Simulation summary

According to DFT (PBEsol), triclinic Cd1 In1 Li1 Se1 Te2 [P1] (P1 ordered phase, 50% dissimilar pairs) has an energy relative to the Cm ordering of 26.58 meV per atom. At the r2SCAN meta-GGA level, BeZnSe2 [Cm] shows an energy relative to the Cm ordering of 22.39 meV per atom. According to SCAN, monoclinic Al1 As4 In3 [Pm] (P1 ordered phase, 42% dissimilar pairs) (remark: doubtful: it includes the strain energy of another functional's geometry) has an energy relative to the Cm ordering of -3.141 meV per atom. According to PBEsol+D3(BJ), monoclinic Hg1 Mg1 Se2 [Pm] (remark: doubtful: it includes the strain energy of another functional's geometry) has an energy relative to the Cm ordering of 2.407 meV per atom. At the HSE06 hybrid DFT level, K3NbO2SeS [Cmm2] shows an energy relative to the Cm ordering of 1.828 meV per atom. At the vdW-DF2 level, triclinic Cu2 Hg1 Pb1 S3 Se1 [P1] (P1 ordered phase, 50% dissimilar pairs) (remark: doubtful: it includes the strain energy of another functional's geometry) shows an energy relative to the Cm ordering of -2.614 meV per atom. At the PET-OMat-S (machine-learned potential) level, triclinic O6 Sb1 Sr1 V1 [P-1] (P-1 ordered phase, 33% dissimilar pairs) shows an energy relative to the Cm ordering of -35.01 meV per atom. At the r2SCAN meta-GGA level, triclinic Mg1 S2 Zn1 [P1] (P1 atomic arrangement) shows an energy relative to the Cm ordering of 2.280 meV per atom.